Computed values

r2SCAN+U+rVV10 gives TlNi2GeO7As [No. 159] a bulk modulus B of 125 GPa.
DFT-r2SCAN gives the (0001) surface of Tl3Hf7TaSb4S24 [P312] (remark: may be polar) a surface energy σ of 0.16 J/m2.
r2SCANh predicts that TiGe53 [No. 216] has a net magnetic moment μ of 0.00 Bohr magnetons per atom.
DFT-r2SCAN predicts that GaHf3Si2 [No. 63] has an average vacancy-set energy of 2.49 eV.
DFT-r2SCAN predicts that MoIn15O24 [No. 5] (remark: the magnetic order is undecided) has a net magnetic moment μ of 0.00 Bohr magnetons per atom.
DFT-r2SCAN gives W17Ti15 [No. 225] a shear modulus of 82 GPa and a Young modulus of 218 GPa.
DFT-HSE06 predicts that SnGa4O8 [No. 12] has a theoretical energy gap of 4.06 eV.
DD-RSH-CAM with spin-orbit coupling gives Ge7Si [No. 160] a theoretical difference between the lowest direct and fundamental band gaps (E_dir − E_g) in DD-RSH-CAM of 0.02 eV.
DFT-HSE06 gives Al2Zn2Te5 [No. 5] a theoretical energy gap of 2.52 eV.
r2SCAN+U gives Fe11O17 [No. 15] a cell volume per atom of 10.1 Å^3/atom.
r2SCAN+rVV10 gives a Ta2Zr4BeBr12(011) slab [No. 2] a surface energy σ of 0.24 J/m2.
DFT-r2SCAN gives a Zr2Se(100) slab [No. 58] a DFT-r2SCAN adsorption energy of atomic hydrogen of -1.43 eV.